Relaxed structures from a DFT study of these cases:
- Sn on Ga's site with added H near the interface of amorphous Al2O3 on β-Ga2O3(-201)
- Sn on Ga's site near the interface of amorphous Al2O3 on β-Ga2O3(-201)

They can include metastable forms and reference structures, such as a clean host or a free molecule. Learned potentials proposed many of the starting structures, and made any amorphous part.

A periodic cell (Al48Ga59O162Sn, net moment 1 μB), relaxed in HSE06:
270
Lattice="10.5862 0 0 0.3246 10.5813 0 0 0 25.3893" pbc="T T T"
Al 0.465 9.939 0.012
Ga 5.972 8.684 0.102
Ga 3.676 6.659 0.2
Ga 9.878 2.254 0.334
Ga 7.837 0.144 0.401
Ga 1.684 4.241 0.414
O 3.371 4.857 0.799
O 5.447 6.944 0.756
O 0.398 5.519 1.049
O 7.606 9.081 1.013
O 0.986 2.676 1.062
O 6.205 4.013 1.141
O 8.391 6.133 1.143
O 4.768 9.951 1.085
O 9.595 0.471 1.158
O 6.657 1.429 1.243
O 3.886 1.907 1.221
O 2.613 7.697 1.266
O 10.489 8.5 1.294
O 1.849 10.432 1.3
O 8.809 3.384 1.388
Ga 6.449 5.887 1.995
Ga 4.342 3.761 2.055
Ga 3.219 9.275 2.14
Ga 2.076 1.602 2.207
Ga 1.038 7.199 2.22
Ga 8.689 8.029 2.166
Ga 5.079 0.783 2.386
Ga 7.275 2.894 2.456
Ga 9.368 4.951 2.452
Ga 10.843 10.117 2.61
O 2.762 3.212 3.14
O 4.934 5.311 3.098
O 7.117 7.362 3.126
O 9.893 6.718 3.238
O 3.323 0.38 3.271
O 5.513 2.514 3.309
O 7.661 4.634 3.338
O 2.075 6.049 3.406
O 4.29 8.187 3.409
O 1.487 8.841 3.389
O 9.257 9.452 3.431
O 0.623 1.085 3.465
O 10.505 3.93 3.548
O 6.451 10.258 3.511
O 8.325 1.765 3.593
Ga 3.79 6.495 3.947
Ga 1.642 4.376 4
Ga 5.992 8.53 4.005
Ga 7.797 0.098 4.148
Ga 10.007 2.265 4.145
Ga 3.222 0.471 5.119
Ga 9.754 6.886 5.108
Ga 5.43 2.62 5.157
Ga 7.564 4.768 5.184
Ga 1.382 8.955 5.226
O 4.885 0.97 5.735
O 7.1 3.08 5.744
O 9.265 5.211 5.707
O 0.849 7.283 5.72
O 3.072 9.409 5.742
O 4.304 3.856 5.924
O 1.484 4.506 5.89
O 6.438 5.969 5.947
O 3.675 6.591 5.869
O 8.617 8.051 5.947
O 5.872 8.705 5.895
O 7.693 0.253 5.993
O 2.047 1.638 5.951
O 9.889 2.388 6.002
O 10.787 10.144 5.984
Ga 4.111 8.342 6.937
Ga 0.465 1.081 6.999
Ga 8.115 2.019 7.011
Sn 2.692 3.245 6.998
Ga 10.236 4.162 6.99
Ga 4.909 5.42 6.952
Ga 1.889 6.282 6.954
Ga 7.075 7.494 6.962
Ga 9.23 9.57 6.991
Ga 6.267 10.471 6.973
O 9.323 0.77 8.013
O 6.571 1.429 8.007
O 0.892 2.897 8.022
O 8.721 3.572 8.019
O 3.114 5.048 8.011
O 0.351 5.661 7.987
O 5.29 7.119 7.984
O 2.532 7.789 7.961
O 7.469 9.224 7.997
O 4.732 9.867 7.979
O 1.557 0.059 8.232
O 5.897 4.308 8.226
O 8.097 6.419 8.223
O 10.279 8.515 8.228
O 3.789 2.124 8.269
Ga 3.262 0.434 8.815
Ga 5.475 2.624 8.843
Ga 7.577 4.768 8.825
Ga 9.786 6.845 8.812
Ga 1.382 8.958 8.794
Ga 9.194 0.91 9.876
Ga 0.78 3.043 9.906
Ga 2.986 5.162 9.908
Ga 5.176 7.258 9.857
Ga 7.35 9.364 9.865
O 0.307 1.35 10.42
O 2.504 3.458 10.39
O 4.684 5.588 10.446
O 6.866 7.686 10.431
O 9.041 9.807 10.424
O 4.01 8.441 10.636
O 6.189 10.572 10.63
O 3.125 0.625 10.658
O 8.038 2.111 10.651
O 5.308 2.77 10.688
O 10.213 4.245 10.656
O 7.475 4.894 10.692
O 1.826 6.343 10.691
O 9.672 6.99 10.677
O 1.259 9.089 10.653
Ga 1.352 0.276 11.652
Ga 6.486 1.523 11.676
Ga 3.537 2.409 11.684
Ga 8.662 3.659 11.68
Ga 5.704 4.533 11.735
Ga 0.252 5.775 11.715
Ga 7.89 6.635 11.727
Ga 2.457 7.878 11.685
Ga 10.084 8.738 11.681
Ga 4.648 9.98 11.654
O 1.979 1.819 12.64
O 10.701 10.29 12.639
O 4.732 1.174 12.737
O 4.119 3.967 12.667
O 6.323 6.074 12.719
O 8.524 8.18 12.673
O 2.875 9.609 12.69
O 9.714 2.582 12.847
O 6.933 3.302 12.76
O 9.118 5.422 12.792
O 0.681 7.54 12.805
O 7.522 0.447 12.858
O 1.3 4.678 12.863
O 5.685 8.912 12.855
O 3.464 6.847 12.966
Ga 9.219 0.905 13.365
Ga 0.819 3.005 13.407
Ga 7.369 9.352 13.432
Ga 2.963 5.155 13.473
Ga 5.16 7.273 13.483
Al 4.67 1.209 14.54
Al 2.792 9.732 14.457
Al 6.889 3.382 14.557
Al 9.141 5.497 14.613
Al 0.56 7.646 14.618
O 6.297 1.761 15.014
O 4.449 10.152 14.954
O 8.548 3.877 15.088
O 0.19 5.976 15.127
O 1.295 0.247 15.154
O 9.086 0.983 15.198
O 0.738 2.91 15.231
O 5.667 4.531 15.224
O 2.161 8.239 15.176
O 2.878 5.042 15.277
O 8.015 6.678 15.329
O 5.341 7.374 15.326
O 7.266 9.492 15.269
O 3.526 2.308 15.372
O 9.983 8.759 15.412
Al 6.437 6.072 15.931
Al 1.854 1.712 16.019
Al 7.309 0.676 16.125
Al 4.061 3.897 16.116
Al 9.644 2.732 16.222
Al 5.566 9.054 16.177
Al 10.498 10.358 16.184
Al 8.457 8.298 16.437
Al 1.365 5.159 16.458
Al 2.337 8.315 16.981
O 5.64 0.127 17.065
O 0.108 1.375 17.13
O 7.973 2.261 17.069
O 10.488 4.174 17.19
O 8.719 10.208 17.244
O 6.752 8.081 17.346
O 3.947 9.048 17.264
O 2.659 4.185 17.442
O 6.927 5.249 17.402
O 1.5 6.787 17.351
O 1.036 9.462 17.458
O 2.601 1.032 17.551
O 5.096 3.518 17.677
O 9.307 7.193 17.71
Al 4.089 0.138 17.916
Al 6.975 3.405 18.092
Al 1.075 0.428 18.289
Al 8.206 5.945 18.365
Al 3.817 4.12 18.735
Al 0.323 7.417 18.691
Al 7.79 0.536 18.823
Al 10.214 4.105 18.918
O 8.464 4.257 18.979
Al 6.629 8.271 19.116
O 6.625 1.913 19.166
O 10.697 5.746 19.556
O 2.108 7.909 19.617
O 4.364 0.443 19.662
O 4.173 5.566 19.667
O 7.478 6.804 19.722
O 4.924 8.341 19.709
O 7.546 9.631 19.707
O 9.14 0.683 19.891
O 0.457 2.872 19.857
O 10.305 8.584 19.919
O 1.163 0.174 19.956
O 3.482 2.939 20.003
Al 3.609 7.18 20.117
Al 5.212 2.065 20.273
Al 1.931 3.065 20.815
Al 1.232 9.104 20.839
Al 4.412 9.713 20.789
Al 10.523 1.272 20.901
Al 9.061 9.603 20.861
O 5.806 3.719 20.963
Al 5.028 5.299 21.338
Al 0.321 5.817 21.302
Al 7.985 6.492 21.393
O 1.661 4.656 21.66
O 9.237 5.233 21.831
O 4.092 6.863 21.798
O 2.914 9.423 21.757
O 1.563 1.822 21.948
O 8.649 8.026 21.913
O 10.599 10.236 21.914
O 5.406 1.473 21.965
O 0.906 7.316 21.992
O 6.407 6.239 22.072
O 5.54 9.32 22.075
O 9.491 2.205 22.231
O 8.145 10.535 22.319
Al 6.161 0.066 22.737
Al 5.607 3.133 22.752
O 4.288 4.407 22.759
Al 5.484 7.646 22.814
Al 8.888 3.73 22.891
Al 9.262 0.643 23.206
Al 2.647 4.758 23.155
O 7.192 3.694 23.48
Al 3.106 9.408 23.545
Al 1.734 1.717 23.667
Al 0.978 7.37 23.722
Al 8.627 8.299 23.656
O 6.919 7.971 23.973
O 3.052 0.53 24.087
O 2.057 3.406 24.132
O 2.192 6.13 24.199
O 9.864 7.045 24.225
O 4.268 8.159 24.173
O 1.528 8.95 24.249
O 0.237 1.025 24.348
O 5.273 2.414 24.394
O 9.749 4.149 24.395
O 9.417 9.727 24.394
O 6.194 10.497 24.487
O 8.262 1.667 24.664
Al 4.49 0.97 25.126
Al 6.822 2.872 25.132
Al 9.584 5.66 25.278

A periodic cell (Al48Ga59HO162Sn, charge +2), relaxed in r2SCAN:
271
Lattice="10.5862 0 0 0.3246 10.5813 0 0 0 25.3893" pbc="T T T"
Ga 5.983 8.675 0.111
Ga 3.69 6.657 0.187
Ga 9.885 2.276 0.309
Ga 7.836 0.141 0.392
Ga 1.692 4.255 0.391
O 3.373 4.861 0.837
O 5.447 6.948 0.807
O 0.984 2.703 1.085
O 0.395 5.526 1.069
O 7.603 9.087 1.055
O 4.777 9.932 1.112
O 9.6 0.479 1.167
O 3.886 1.904 1.228
O 6.208 4.013 1.156
O 8.385 6.135 1.156
O 6.662 1.416 1.274
O 2.629 7.678 1.288
O 10.496 8.497 1.307
O 1.86 10.435 1.296
O 8.824 3.381 1.414
Ga 6.464 5.876 2.006
Ga 4.349 3.755 2.064
Ga 3.227 9.267 2.123
Ga 2.081 1.605 2.175
Ga 1.038 7.17 2.195
Ga 8.697 8.022 2.168
Ga 5.109 0.769 2.372
Ga 7.284 2.883 2.459
Ga 9.381 4.942 2.453
Ga 10.846 10.124 2.584
O 4.945 5.302 3.14
O 2.785 3.179 3.195
O 9.896 6.713 3.246
O 7.129 7.352 3.167
O 3.329 0.367 3.263
O 5.513 2.512 3.319
O 7.664 4.633 3.345
O 2.069 6.049 3.432
O 1.514 8.851 3.385
O 0.65 1.07 3.49
O 4.252 8.228 3.5
O 9.293 9.435 3.472
O 6.452 10.258 3.546
O 8.328 1.76 3.612
O 10.51 3.935 3.576
Ga 3.79 6.497 3.936
Ga 1.652 4.365 4
Ga 5.995 8.525 4.005
Ga 7.813 0.085 4.149
Ga 10.017 2.258 4.129
Ga 3.199 0.593 5.048
Ga 9.726 6.887 5.1
Ga 5.428 2.632 5.154
Ga 7.552 4.778 5.177
Ga 1.254 8.968 5.164
O 4.852 0.986 5.74
O 9.25 5.221 5.718
O 0.826 7.298 5.722
O 7.087 3.094 5.755
O 2.021 1.682 5.945
O 4.292 3.861 5.929
O 1.49 4.522 5.9
O 6.425 5.977 5.948
O 3.674 6.621 5.879
O 8.602 8.065 5.944
O 5.837 8.702 5.907
O 2.924 9.566 5.913
O 7.675 0.258 5.997
O 9.872 2.41 5.996
O 10.755 10.182 5.986
H 2.558 9.974 6.795
Ga 1.886 6.286 6.937
Ga 0.411 1.142 7.008
Ga 8.096 2.027 7.008
Sn 2.688 3.262 7.025
Ga 10.224 4.176 6.985
Ga 4.92 5.399 6.971
Ga 7.089 7.483 6.98
Ga 4.178 8.264 6.967
Ga 9.21 9.579 7.012
Ga 6.259 10.47 6.959
O 2.546 7.791 7.941
O 9.32 0.775 8.015
O 6.56 1.42 8.002
O 0.888 2.884 8.021
O 8.724 3.566 8.021
O 3.124 5.055 8.012
O 0.362 5.66 7.983
O 5.315 7.089 8.012
O 7.461 9.22 7.996
O 4.724 9.85 7.96
O 1.971 10.557 8.071
O 5.908 4.293 8.22
O 8.112 6.405 8.213
O 10.292 8.508 8.208
O 3.794 2.111 8.256
Ga 3.304 0.427 8.85
Ga 7.584 4.761 8.837
Ga 9.793 6.84 8.818
Ga 1.384 8.925 8.817
Ga 5.48 2.618 8.853
Ga 9.182 0.919 9.891
Ga 0.772 3.048 9.925
Ga 2.979 5.175 9.922
Ga 5.178 7.26 9.898
Ga 7.337 9.376 9.874
O 0.336 1.318 10.342
O 2.507 3.458 10.355
O 4.683 5.582 10.437
O 6.877 7.686 10.419
O 9.041 9.804 10.398
O 5.834 0.012 10.591
O 8.02 2.131 10.619
O 10.197 4.263 10.62
O 1.808 6.374 10.644
O 3.993 8.464 10.603
O 1.258 9.11 10.639
O 3.108 0.633 10.65
O 5.294 2.776 10.682
O 7.465 4.902 10.687
O 9.67 7.003 10.667
Ga 1.342 0.289 11.662
Ga 6.477 1.533 11.679
Ga 3.53 2.425 11.688
Ga 8.653 3.673 11.683
Ga 5.7 4.538 11.744
Ga 0.247 5.789 11.711
Ga 7.885 6.642 11.734
Ga 2.448 7.89 11.691
Ga 10.071 8.746 11.683
Ga 4.641 9.99 11.671
O 1.964 1.839 12.613
O 10.69 10.302 12.617
O 4.722 1.172 12.721
O 6.928 3.3 12.747
O 4.112 3.974 12.66
O 6.316 6.081 12.708
O 8.524 8.183 12.669
O 2.87 9.618 12.68
O 7.525 0.438 12.819
O 9.726 2.573 12.797
O 1.31 4.681 12.819
O 9.116 5.422 12.774
O 0.686 7.549 12.786
O 5.693 8.904 12.822
O 3.468 6.847 12.931
Ga 9.21 0.912 13.369
Ga 0.812 3.022 13.411
Ga 7.367 9.354 13.44
Ga 2.959 5.165 13.478
Ga 5.154 7.278 13.492
Al 4.665 1.21 14.54
Al 2.789 9.738 14.461
Al 6.885 3.386 14.559
Al 9.133 5.504 14.611
Al 0.561 7.649 14.62
O 4.454 10.147 14.933
O 6.297 1.758 14.988
O 1.292 0.267 15.131
O 8.552 3.876 15.059
O 0.19 5.974 15.101
O 9.079 0.99 15.19
O 0.735 2.936 15.225
O 5.66 4.54 15.205
O 2.166 8.238 15.166
O 3.518 2.317 15.347
O 2.876 5.058 15.274
O 8.002 6.687 15.308
O 5.322 7.379 15.324
O 7.259 9.498 15.265
O 9.978 8.765 15.394
Al 6.428 6.08 15.935
Al 1.849 1.728 16.017
Al 7.295 0.687 16.13
Al 4.06 3.9 16.105
Al 9.633 2.744 16.223
Al 5.555 9.059 16.18
Al 10.49 10.362 16.183
Al 8.454 8.3 16.435
Al 1.352 5.157 16.456
O 7.96 2.275 17.049
Al 2.339 8.313 16.984
O 5.634 0.142 17.054
O 0.105 1.387 17.121
O 10.465 4.185 17.184
O 8.716 10.211 17.24
O 1.492 6.785 17.338
O 6.741 8.08 17.338
O 3.947 9.058 17.262
O 2.641 4.167 17.43
O 6.934 5.243 17.392
O 1.036 9.47 17.444
O 2.603 1.045 17.546
O 5.09 3.513 17.66
O 9.304 7.19 17.697
Al 4.089 0.151 17.923
Al 6.97 3.403 18.096
Al 1.075 0.436 18.285
Al 8.213 5.932 18.364
Al 3.808 4.111 18.722
Al 0.317 7.411 18.685
Al 7.785 0.525 18.832
Al 10.21 4.093 18.919
O 8.458 4.244 18.992
Al 6.622 8.258 19.115
O 6.622 1.904 19.163
O 10.695 5.738 19.549
O 2.103 7.902 19.608
O 4.367 0.438 19.67
O 4.175 5.557 19.657
O 7.479 6.794 19.718
O 4.922 8.33 19.718
O 7.537 9.62 19.712
O 0.462 2.858 19.848
O 9.139 0.675 19.895
O 10.299 8.575 19.918
O 1.165 0.164 19.952
O 3.492 2.931 19.998
Al 3.603 7.168 20.112
Al 5.213 2.057 20.275
Al 1.94 3.055 20.804
Al 1.232 9.097 20.836
Al 4.408 9.704 20.792
Al 10.529 1.265 20.892
Al 9.056 9.589 20.858
O 5.82 3.714 20.962
Al 5.034 5.293 21.327
Al 0.33 5.812 21.294
Al 7.989 6.482 21.387
O 1.666 4.647 21.656
O 9.248 5.232 21.842
O 4.081 6.851 21.803
O 2.908 9.415 21.762
O 1.573 1.812 21.941
O 8.647 8.02 21.916
O 10.601 10.23 21.922
O 5.402 1.471 21.979
O 0.913 7.311 21.994
O 6.41 6.233 22.074
O 5.525 9.312 22.101
O 9.497 2.203 22.234
O 8.142 10.528 22.326
Al 6.157 0.061 22.741
Al 5.617 3.137 22.746
O 4.301 4.408 22.765
Al 5.483 7.628 22.817
Al 8.899 3.732 22.883
Al 2.657 4.754 23.144
Al 9.262 0.639 23.193
O 7.202 3.71 23.485
Al 3.109 9.395 23.543
Al 1.745 1.709 23.656
Al 0.979 7.361 23.721
Al 8.626 8.293 23.655
O 6.921 7.956 23.995
O 3.058 0.518 24.096
O 2.075 3.395 24.134
O 2.181 6.105 24.225
O 9.866 7.043 24.237
O 4.266 8.134 24.197
O 1.533 8.939 24.262
O 0.243 1.028 24.354
O 5.278 2.427 24.404
O 9.761 4.129 24.418
O 9.411 9.727 24.406
O 6.204 10.497 24.508
O 8.257 1.678 24.679
Al 4.491 0.984 25.112
Al 6.83 2.893 25.12
Al 9.577 5.659 25.28
Al 0.467 9.948 25.382

A periodic cell (Al48Ga59HO162Sn, charge +2), relaxed in r2SCAN:
271
Lattice="10.5862 0 0 0.3246 10.5813 0 0 0 25.3893" pbc="T T T"
Al 0.474 9.949 -0.002
Ga 5.997 8.659 0.087
Ga 3.703 6.643 0.184
Ga 9.897 2.254 0.327
Ga 7.839 0.119 0.377
Ga 1.71 4.225 0.418
O 3.392 4.852 0.838
O 5.467 6.931 0.798
O 4.795 9.919 1.036
O 0.996 2.676 1.099
O 0.426 5.508 1.077
O 8.417 6.103 1.131
O 7.602 9.068 1.064
O 9.601 0.454 1.168
O 3.885 1.897 1.212
O 6.218 3.991 1.157
O 6.678 1.381 1.298
O 2.679 7.668 1.33
O 10.522 8.481 1.306
O 1.855 10.446 1.287
O 8.826 3.355 1.42
Ga 6.486 5.814 1.951
Ga 3.225 9.315 2.025
Ga 4.346 3.75 2.08
Ga 8.757 7.993 2.106
Ga 2.081 1.602 2.246
Ga 5.11 0.772 2.304
Ga 1.071 7.185 2.252
Ga 7.292 2.857 2.479
Ga 9.395 4.924 2.458
Ga 10.836 10.113 2.614
O 4.956 5.327 3.137
O 7.247 7.231 3.12
O 3.399 0.283 3.212
O 2.784 3.194 3.18
O 9.929 6.7 3.244
O 5.5 2.483 3.319
O 7.672 4.596 3.344
O 1.508 8.853 3.403
O 9.241 9.426 3.447
O 0.632 1.069 3.484
O 2.099 6.051 3.455
O 8.317 1.732 3.632
O 10.515 3.917 3.586
O 4.368 8.272 3.568
O 6.367 10.188 3.603
Ga 1.654 4.366 4.013
Ga 3.808 6.513 3.978
Ga 6.196 8.329 4.013
Ga 7.778 0.069 4.171
Ga 10.009 2.244 4.158
Ga 4.41 10.103 4.744
Ga 9.723 6.918 5.101
Ga 5.334 2.568 5.159
Ga 7.512 4.773 5.178
Ga 1.379 9.037 5.229
O 7.009 3.092 5.75
O 9.213 5.243 5.711
O 0.812 7.35 5.73
O 4.83 0.903 5.767
O 5.756 8.789 5.832
O 3.061 9.485 5.831
O 4.246 3.84 5.937
O 1.455 4.51 5.904
O 6.385 6.023 5.911
O 3.634 6.605 5.901
O 8.522 8.073 5.91
O 7.654 0.265 6.014
H 2.535 0.915 5.992
O 1.933 1.675 6.009
O 9.841 2.413 6.014
O 10.743 10.181 5.996
Ga 1.835 6.303 6.941
Ga 8.064 2.05 6.999
Ga 10.184 4.186 6.986
Ga 4.872 5.422 6.95
Ga 7.047 7.486 7.024
Ga 9.188 9.579 6.989
Ga 0.367 1.11 7.077
Sn 2.646 3.281 7.061
Ga 4.03 8.336 7.052
Ga 6.248 10.518 7.064
O 9.263 0.787 8.031
O 6.544 1.462 8.037
O 0.839 2.924 8.047
O 8.675 3.587 8.012
O 3.085 5.073 8.022
O 0.315 5.676 7.976
O 5.273 7.137 7.988
O 2.468 7.784 8.004
O 7.419 9.219 7.999
O 4.717 9.854 8.04
O 1.526 0.063 8.225
O 3.767 2.111 8.247
O 5.865 4.327 8.209
O 8.077 6.412 8.22
O 10.228 8.517 8.209
Ga 3.226 0.433 8.841
Ga 7.543 4.77 8.848
Ga 9.76 6.848 8.832
Ga 1.317 8.978 8.814
Ga 5.433 2.655 8.861
Ga 9.145 0.939 9.905
Ga 0.736 3.07 9.942
Ga 2.947 5.191 9.933
Ga 5.145 7.28 9.892
Ga 7.314 9.384 9.895
O 0.276 1.361 10.402
O 2.48 3.47 10.358
O 4.657 5.6 10.43
O 6.848 7.691 10.415
O 9.014 9.819 10.408
O 5.819 0.025 10.606
O 7.986 2.155 10.632
O 10.16 4.287 10.631
O 3.963 8.475 10.609
O 3.086 0.653 10.661
O 5.264 2.798 10.687
O 7.431 4.916 10.694
O 1.775 6.38 10.662
O 9.635 7.015 10.676
O 1.215 9.115 10.654
Ga 1.315 0.302 11.666
Ga 6.449 1.551 11.688
Ga 3.5 2.434 11.693
Ga 8.624 3.688 11.696
Ga 0.216 5.804 11.726
Ga 7.855 6.656 11.743
Ga 2.417 7.903 11.69
Ga 10.049 8.761 11.695
Ga 4.612 10.007 11.667
Ga 5.668 4.556 11.751
O 1.941 1.848 12.629
O 10.668 10.312 12.638
O 4.703 1.191 12.728
O 4.081 3.99 12.66
O 6.286 6.098 12.713
O 8.492 8.2 12.669
O 2.845 9.63 12.683
O 7.5 0.457 12.829
O 9.693 2.595 12.82
O 6.899 3.32 12.757
O 1.28 4.691 12.83
O 9.085 5.438 12.785
O 0.656 7.556 12.797
O 5.664 8.92 12.824
O 3.439 6.862 12.936
Ga 9.188 0.927 13.376
Ga 0.787 3.031 13.42
Ga 7.338 9.373 13.441
Ga 2.93 5.179 13.482
Ga 5.124 7.296 13.496
Al 4.648 1.223 14.545
Al 2.771 9.75 14.463
Al 6.866 3.399 14.567
Al 9.114 5.514 14.621
Al 0.545 7.657 14.627
O 4.435 10.16 14.939
O 6.28 1.771 14.998
O 1.274 0.276 15.14
O 8.531 3.887 15.073
O 10.758 5.982 15.111
O 9.063 1.001 15.198
O 0.718 2.946 15.235
O 5.641 4.555 15.213
O 2.151 8.248 15.17
O 2.857 5.068 15.278
O 7.985 6.699 15.316
O 5.304 7.392 15.328
O 7.242 9.509 15.268
O 3.502 2.329 15.353
O 9.964 8.774 15.4
Al 6.411 6.094 15.942
Al 1.835 1.738 16.023
Al 7.282 0.695 16.134
Al 4.045 3.911 16.107
Al 9.619 2.751 16.23
Al 5.541 9.071 16.183
Al 10.478 10.371 16.185
Al 8.442 8.308 16.435
Al 1.338 5.163 16.459
Al 2.329 8.321 16.985
O 5.623 0.15 17.06
O 0.092 1.394 17.129
O 7.952 2.279 17.06
O 10.453 4.193 17.192
O 8.704 10.216 17.243
O 1.484 6.792 17.34
O 6.731 8.085 17.338
O 3.936 9.067 17.268
O 2.631 4.176 17.435
O 6.923 5.248 17.395
O 1.025 9.475 17.448
O 2.592 1.054 17.55
O 5.082 3.515 17.664
O 9.296 7.196 17.699
Al 4.077 0.161 17.925
Al 6.96 3.409 18.101
Al 1.065 0.44 18.287
Al 8.206 5.937 18.36
Al 3.801 4.114 18.724
Al 0.311 7.415 18.682
Al 7.785 0.534 18.832
Al 10.203 4.1 18.926
O 8.451 4.252 18.999
Al 6.623 8.265 19.114
O 6.62 1.908 19.17
O 10.696 5.744 19.554
O 2.107 7.907 19.608
O 4.362 0.445 19.673
O 4.174 5.559 19.658
O 7.477 6.8 19.717
O 4.924 8.335 19.717
O 7.539 9.626 19.714
O 9.144 0.677 19.892
O 0.459 2.866 19.856
O 10.303 8.579 19.918
O 1.17 0.169 19.953
O 3.49 2.938 20.005
Al 3.606 7.173 20.108
Al 5.21 2.062 20.276
Al 1.938 3.062 20.81
Al 1.238 9.099 20.833
Al 4.411 9.707 20.79
Al 10.534 1.267 20.892
Al 9.062 9.59 20.852
O 5.822 3.718 20.962
Al 5.035 5.295 21.325
Al 0.338 5.819 21.297
Al 7.994 6.476 21.38
O 1.67 4.652 21.668
O 9.257 5.231 21.844
O 4.089 6.855 21.799
O 2.914 9.414 21.76
O 1.575 1.817 21.946
O 8.658 8.012 21.909
O 10.611 10.228 21.923
O 5.411 1.476 21.979
O 0.925 7.317 21.996
O 6.416 6.229 22.07
O 5.531 9.315 22.099
O 9.503 2.198 22.235
O 8.158 10.525 22.318
Al 6.174 0.063 22.726
Al 5.629 3.142 22.744
O 4.31 4.411 22.771
Al 5.492 7.626 22.805
Al 8.917 3.731 22.882
Al 9.274 0.633 23.19
Al 2.665 4.751 23.155
O 7.219 3.712 23.482
Al 3.123 9.393 23.536
Al 8.645 8.278 23.646
Al 1.748 1.709 23.659
Al 1.002 7.364 23.723
O 6.938 7.948 23.983
O 3.069 0.518 24.079
O 2.085 3.393 24.146
O 2.21 6.117 24.227
O 9.891 7.035 24.237
O 4.283 8.131 24.194
O 1.554 8.938 24.276
O 0.248 1.022 24.355
O 5.299 2.431 24.406
O 9.781 4.113 24.416
O 9.417 9.715 24.405
O 6.243 10.508 24.494
O 8.265 1.671 24.686
Al 4.502 0.983 25.083
Al 6.857 2.894 25.11
Al 9.626 5.64 25.274
